Computed values

A freestanding sheet of HfZrPtS6 was studied in PET-MAD-S 1.6 (machine-learned potential) (remark: doubtful: the cell and its end members may not have kept one structure), where its alloy formation energy referenced to the corresponding HfPt2S6 and HfZr2S6 sheets equals 53.46 meV/atom.